Calculated properties

Within r2SCAN-D4//ωB97X-D3(BJ), the gas-phase dissociative ionization e⁻ + GeCl3(OiPr) → GeCl2(OiPr)⁺ + Cl + 2 e⁻ (remark: not checked against measurements) is found to have a thermochemical threshold energy at 0 K of 11.68 eV.